First-principles data

Cs2CuAuBr2Cl4 (I4/mmm); r²SCAN+rVV10; field gradient Vzz (Au) -0.33 ×10²¹ V/m²; field gradient's asymmetry (Au) 0.00; quadrupole coupling size (Au) 4.34 MHz; highest NQR line (Au) 2.17 MHz